Computed values

- slab model of the orthorhombic Pca21 ZrO2 (001) surface (free-standing, 8 cation layers), P along [001], double-sided H2O adsorption (2 per face) with 1 H⁺ removed at P+ and re-adsorbed at P−, all per 27 Å² cell: r2SCAN+rVV10 (remark: not checked against measurements) polar displacement in the film's middle as a share of the bulk's (along the bulk's direction) 108 %, polar displacement of the cations relative to the anions in the film's middle (in-plane magnitude) 0.003 Å, polar displacement of the cations relative to the anions in the film's middle (toward the positive face) 0.312 Å
- gaseous Ga(allyl)Me2, name: (allyl)dimethylgallium: ωB97M-V//ωB97X-D3(BJ) Ga 4p share of the extra electron's orbital in the relaxed anion 54 %, Ga 4s share of the extra electron's orbital in the relaxed anion 14 %, C 2p share of the extra electron's orbital in the relaxed anion 12 %, H 1s share of the extra electron's orbital in the relaxed anion 6 %, share of the extra electron's orbital in the relaxed anion that lies outside the free atoms' occupied shells 9 %, root-mean-square radius of the extra electron's orbital in the relaxed anion 2.4 Å
- initially bare AlN(10-10) with 6.5 N per nm² removed and 3 F put in place of each, surface area of 0.93 nm² per cell: r2SCAN+rVV10 (remark: a rebuilt layer, which a real surface needn't reach; from a provisional projection) mean F-Al ICOHP (added F bonded to 2 Al) -5.00 eV, mean F-Al bond order ICOBI (added F bonded to 2 Al) 0.37
- dissociative electron attachment to gas-phase WF2(NH2) yielding WF(NH2)⁻ + F: PBE0-D3(BJ)//ωB97X-D3(BJ) (remark: not checked against measurements; a ground state's spin is unsure) thermochemical threshold energy at 0 K 4.88 eV
- mono-H-terminated Si(100)-(2×1) (one H bonded to each dimer atom), etch step (*Si)2(*SiH)Si(OH) + H2O(g) + H2O(g) → (*Si)(*SiH)Si(OH)2 + *SiH + H2O(g) (H2O breaking the Si-Si back bond, with a second H2O as the proton's relay), surface area of 1.18 nm² per cell: r2SCAN+rVV10 lower bound on the transition state's imaginary frequency 602 cm-1
- amorphous SiO2 film surface with an areal OH density of 4.1/nm², reaction C3H9Si* + H2 → C3H10Si + H* at a full inhibitor layer of hexamethyldisilazane (bound by SiMe3(NHSiMe3) + H* → SiC3H9* + SiC3H11N; 2.8 per nm²), A = 1.45 nm² per cell: r2SCAN+rVV10 (remark: one patch of a glass that a learned potential made; the slab has a lower form) Si-H distance at the transition state (a bond that the reaction forms) 1.72 Å, H-O distance at the transition state (a bond that the reaction forms) 1.26 Å, H-H distance at the transition state (a bond that the reaction breaks) 0.95 Å, Si-O distance at the transition state (a bond that the reaction breaks) 2.10 Å, lower bound on the transition state's imaginary frequency 989 cm-1, zero-point correction to the transition-state energy (relative to the separated reactants) 0.10 eV
- thermal atomic layer deposition of Ru on Ru(0001) from RuF5 and HCOOH, with RuF5 dosed first, doses: 10 Pa for 2 s then 100 Pa for 10 s, with 5 s purges: a mean-field microkinetic model on optB88-vdW//rev-vdW-DF2 (worse than guessing on published processes) (remark: this model missed its lab check; near this end, may be a numerical spike; near this end, the outcome rests on a by-product's vapour pressure, which is very unsure) lowest temperature of the ALD window (scanned from 50 to 400 °C) 150 °C, highest temperature of the ALD window (scanned from 50 to 400 °C) 150 °C
- neutral Ag atom interacting with a neutral Pt atom in vacuum, lowest-energy electronic solution found, head-on encounter, energy as ECM: scalar-relativistic CCSD(T) (remark: not checked against measurements; lacks spin-orbit coupling, which matters here) distance of closest approach (at 1 eV) 1.994 Å, distance of closest approach (at 3 eV) 1.898 Å, distance of closest approach (at 10 eV) 1.719 Å, distance of closest approach (at 30 eV) 1.502 Å, distance of closest approach (at 100 eV) 1.234 Å